Simulation summary

Formula	Space group	System	Method	Remark	Result
bare Ni(111)	-	C atom (in C5MoO5; bonded to O and Mo, and to 3 Ni of the surface; one of 3 alike) of reacted Mo(CO)6 (split into C5MoO5 (on Ni) and CO (on Ni)), coverage 1.20 per nm²	PBEsol ΔSCF on r2SCAN+rVV10 geometries	not checked against measurements; other products may be lower	C 1s core-level shift (work function of the adsorbate-free surface added) with respect to C bound to O and Mo in gaseous molybdenum hexacarbonyl -2.69 eV
parallel bilayer of MoGe2N4 with its upper layer shifted 1/6 of the cell's long diagonal from AbBcBbA AbBcBbA stacking	-	sites lettered from the bottom, anions in capitals, AbBcBbA BcCaCcB is at 1/3	r2SCAN+rVV10	not checked against measurements	relative energy with respect to AbBcBbA BcCaCcB stacking 50.26 meV per unit cell; interlayer separation measured between the facing planes of atoms 3.145 Å; potential step (top vacuum minus bottom vacuum) 23.7 mV
H_i defect in amorphous Al-Sn-Zn oxide, cation ratio Al:Sn:Zn = 1:2:4	-	average over 3 sites with 1 Sn around the site	HSE06	a learned potential made the glass; probably too shallow; leaves out levels buried in the valence band	occupied Kohn-Sham level of H relative to the CBM, charge state -1 -2.42 eV
otherwise clean Ge (001)-2×1 surface with −3.0% in-plane lattice strain	-	reaction SiH2* → SiH* + H* (decomposition of an adsorbed fragment; the group's H moves to a surface Ge atom that is bonded to its site) bridging neighbouring atoms of two dimers in one row (Ge and Ge), A = 2.41 nm² per surface cell	HSE06-D3(BJ)//r2SCAN+rVV10	not checked against measurements; a state with two lone dangling bonds may have a lower, spin-polarized form	energy change of the reaction 0.53 eV
the reaction Ir(MeCp)(cod)* → Ir(MeCp)* + cod* on Ir(111) precovered with 5.0 O per nm²	-	1.61 nm² cell, cod: 1,5-cyclooctadiene	harmonic transition-state theory on RPBE//rev-vdW-DF2	the barrier may be too high, as the path starts above the reactants' lowest state; DFT didn't follow the whole path; may be too fast, as any rise to the separated fragments isn't counted	log10 of the probability of reaction per impinging gas molecule at 300 °C, provided the layer does not block it -32.5
model 3 of the SiO₂/Si(001) interface	-	Si atom (bonded to 4 Si at 2.31 to 2.36 Å; 2.4 Å from the defect's centre; 4.8 Å into the Si from the interface) at a Si vacancy (charge +1; spin moment 1 μB; 3.4 Å into the Si from the interface) in a stack	PBEsol ΔSCF on HSE06 geometries	atoms' shifts narrowly missed their lab check; one small model of the interface; the mean of any spin-split line; atoms move off their sites; the defect has rebonded away from its first site; the frozen core made Si's shifts 12% too large in test molecules	ΔEB(Si 2p) referenced to the mean EB inside the Si without the defect 0.06 eV
α-cristobalite SiO2(101) with 4.9 single silanols per nm²	-	band of the Si-O stretch of OH bonded to Si (mixed with the motion of the slab's own bonds; 2 modes per cell) at the reacting site after the step O-HfI3* + H2O → O-HfI2(OH)* + HI (earlier: HfI4 binds at O-H and loses I as HI), 1.6 nm² cell	GGA-PBEsol	not checked against measurements; the product may have lower forms; rough, from few k-points	infrared intensity per cell, sum of the two in-plane polarizations 210 km/mol
ordered Hf₀.₅Zr₀.₅O₂	Pc	vacancy–Ga defect pair (V_{O}–Ga_{Hf}), polar orthorhombic, layer-by-layer Hf/Zr ordering on (001), defect charge -2, total spin 1/2, O site (nearest neighbors: 2 Hf + 1 Zr, avg. 2.11 Å), defect point group ≈ C1	HSE06	-	spin population summed over all Ga atoms 0.23 electrons; spin population summed over all Hf atoms 0.13 electrons; spin population summed over all O atoms 0.31 electrons; spin population summed over all Zr atoms 0.32 electrons
WN (tungsten nitride)	Pm3̄m	Fe atom occupying a W lattice site (Fe_{W})	RPBE on r2SCAN geometries	-	Fe magnetic moment 2.40 μB
monoclinic ZrO₂	P2₁/c	F–Ca defect pair (F_{O}–Ca_{Zr}), q = 0, S = 1/2, 3-fold coordinated O site with a mean Zr–O distance of 2.09 Å, approximate C1 symmetry	r2SCAN on HSE06 geometries	this charge is never the stable one	spin population summed over all Ca atoms 0.01 electrons; spin population summed over all F atoms 0.00 electrons; spin population summed over all O atoms 1.01 electrons; spin population summed over all Zr atoms -0.03 electrons
hydroxylated (0001) surface of hexagonal La₂O₃ with 10.0 OH groups per nm²	-	Cl atom (bonded to 3 La of the surface) of reacted Cl2 (split into 2 × Cl (on La)), coverage = 0.83/nm2	r2SCAN on r2SCAN+rVV10 geometries	one of several forms of this termination; the surface is metastable, as it has a lower form; other products may be lower	atoms-in-molecules (AIM) charge on Cl in the ground state -0.79 e
pristine TiN(100) surface	-	reaction Si(OEt)4 → Si(OEt)3* + OEt* (dissociative adsorption), A = 1.16 nm² per surface cell	RPBE//r2SCAN+rVV10	r2SCAN+rVV10 missed its lab check on barriers; a higher saddle may lie on the way; crowded by its periodic images	activation energy with respect to the adsorbed reactant 0.86 eV; relative energy of the transition state (zero = separated reactants) 1.39 eV; activation energy of the reverse reaction 0.76 eV; energetic span of the reaction path (largest rise from any state to a later one) 1.39 eV
Si–Si bond cleavage in the SiGe cluster model Si(OH)₃-Si(SiH₃)(GeH₃)₂ by F⁻ in aqueous solution	-	1 M etchant, 3 more waters treated explicitly, associative channel	PBE0-D3(BJ)/SMD//B3LYP-D4	this method missed its lab check	Gibbs free energy of activation ΔG‡ at 25 °C for the greatest climb from the reactants or any previously reached minimum 44.0 kJ/mol; log10 of the reaction rate per bond in 1/s from the Eyring equation at 25 °C with 1 M etchant 5.1
interstitial N atom just below the stepped (321) surface of molybdenum	-	nitrogen overlayer of 10.8 atoms/nm² (6 per cell), most loosely bound atom at its most stable interstitial site within a depth of 2.15 Å, others left adsorbed	rev-vdW-DF2	this method missed its lab check on pure metals; metastable, as a structure with another adatom moved lies lower	ΔE vs. N(ads) 0.64 eV
the sublimation 1/2 Ga2(C11H23NO3)2(Me)2(s) → GaC12H26NO3(g) (C11H23NO3 has SMILES COCCN(CC(C)(C)[O-])CC(C)(C)[O-])	-	molecular crystal, space group P-1, 1 formula unit per primitive cell, hypothetical packing copied from the Al analogue	r2SCAN-D4//rev-vdW-DF2	the same calculation in rev-vdW-DF2 missed its lab check on differences between like compounds	energy of sublimation in the static-lattice approximation 160.4 kJ/mol; heat of sublimation at 298 K 154.8 kJ/mol
monoclinic (P21/c) HfO2 with Y on 12.5% of the cation sites and Mo on 6.25% of the cation sites	-	stress-free, one quasi-random Hf26Y4Mo2O64 cell	GGA-PBEsol	-	mean static dielectric constant at fixed strain 20.0; smallest principal component of the clamped static dielectric tensor 16.0; intermediate principal clamped static permittivity ε^S 21.0; largest eigenvalue of the static dielectric tensor at fixed strain 23.2